First-principles data

Within HISS, BaRhPO6 in P312 is found to have a calculated band gap of 2.17 eV. β-Ag$_2$CdI$_4$ in I-42m (under biaxial strain of +2.4% in the (100) plane, other dimensions fixed) was studied in vdW-DF-cx (remark: without LO-TO splitting), where its highest-frequency Γ mode without LO–TO splitting equals 148 cm^-1. LaCO$_3$F in P-62m was studied in r2SCAN+D3(BJ)-ATM, where its V/N equals 12.4 Å3/atom. Within HSE06, ordered ZnSe$_{0.25}$Te$_{0.75}$ in P3m1 is found to have a C$_{13}$ of 27.19 GPa, a C$_{33}$ of 100.5 GPa, a C$_{44}$ of 20.63 GPa, a ν$_H$ of 0.289, a speed of sound (longitudinal, polycrystalline) of 3.894 km s⁻¹ and an isotropic aggregate V$_S$ of 2.119 km s⁻¹.